With SevenNet-l3i5 (machine-learned potential), we obtain for Cd4GeTe5 (space group R-3m) (remark: without LO-TO splitting) a highest phonon wavenumber at q = 0 (without LO–TO splitting) of 129 cm⁻¹.
With OFR2, we obtain for Hf3Ti2Se9Te (space group P3m1) (remark: doubtful: it includes the strain energy of another functional's geometry) a formation energy per atom of -1.31 eV atom⁻¹.